Computed values

We ran HSE06 on a substitutional bismuth impurity at the lead site (site 1 of 2) in Mg2Pb3S5 (space group C2/m, no. 12) (1 in 12) and found that its computed ε(lowest unoccupied) − ε(highest occupied) is 0.000 eV. We ran HSE06 on a substitutional gallium impurity at the tin site in chalcopyrite MgSnSb2 (1 in 10) and found that its computed ε(lowest unoccupied) − ε(highest occupied) is 0.000 eV. When a neutral Sn-on-Ge antisite (next to 4 Sn) in Si7Ge3Sn4 (space group P1) (28-atom cell) is calculated with HISS, the computed ε(lowest unoccupied) − ε(highest occupied) is 0.079 eV. When a neutral indium vacancy (site 6 of 6) in ordered InAs0.5Sb0.5 (space group Pm, no. 6) (24-atom cell) is calculated with TM, the computed ε(lowest unoccupied) − ε(highest occupied) is 0.000 eV. We ran vdW-DF-cx on a neutral H interstitial in CsNaSe (space group P4/nmm) (24-atom cell) and found that its computed ε(lowest unoccupied) − ε(highest occupied) is 0.586 eV. We ran LDA on a neutral In vacancy in HInO2 (space group P213) (64-atom cell) and found that its computed ε(lowest unoccupied) − ε(highest occupied) is 0.633 eV. When P substituting for S (site 5 of 5) in Cd3Zn2S5 (space group R3m) (5% P) is calculated with DD-PBE0, the computed ε(lowest unoccupied) − ε(highest occupied) is 0.000 eV. When a substitutional arsenic impurity at the sulfur site (site 1 of 3) in a sheet of ordered HfPtS1.5Se2.5 (1 in 9) is calculated with PBEsol, the computed ε(lowest unoccupied) − ε(highest occupied) is 0.246 eV. We ran PBEsol on a neutral P-on-Al antisite (next to 4 P) in Ga2Al2P3As (space group P3m1) (32-atom cell) and found that its computed ε(lowest unoccupied) − ε(highest occupied) is 0.000 eV. We ran HISS on CuP2O4H4 (space group P21/c, no. 14) and found that its computed ε(lowest unoccupied) − ε(highest occupied) is 5.309 eV and its largest local spin magnetic moment μ_spin is 0.821 μ_B. When a substitutional lithium impurity at the zinc site (site 2 of 4) in BeZn4Se3Te2 (space group Imm2, no. 44) (1 in 12) is calculated with DD-r2SCANH, the computed ε(lowest unoccupied) − ε(highest occupied) is 0.000 eV. When a neutral P vacancy in KBPO4F (space group Cc) (48-atom cell) is calculated with DD-RSH-CAM, the computed ε(lowest unoccupied) − ε(highest occupied) is 7.847 eV, the total magnetic moment per cell is 1 μ_B and the largest local spin magnetic moment μ_spin is 0.679 μ_B. When neutral interstitial hydrogen in MoGa3 (space group P42/mnm, no. 136) (32-atom cell) is calculated with r2SCAN+rVV10, the computed ε(lowest unoccupied) − ε(highest occupied) is 0.000 eV. We ran vdW-DF-cx on Sb substituting for P (site 2 of 4) in In2GaP2As (space group Cm) (1 in 12) and found that its computed ε(lowest unoccupied) − ε(highest occupied) is 0.184 eV. We ran LDA on neutral antisite arsenic on the tin sublattice (8-fold site) in Sn3As2Se6 (space group P-3, no. 147) (33-atom cell) and found that its computed ε(lowest unoccupied) − ε(highest occupied) is 0.000 eV. When a substitutional cadmium impurity at the silver site in KAgF4 (space group I4/mcm, no. 140) (1 in 4) is calculated with DD-RSH-CAM, the computed ε(lowest unoccupied) − ε(highest occupied) is 5.233 eV, the total magnetic moment per cell is 1 μ_B and the largest local spin magnetic moment μ_spin is 0.221 μ_B.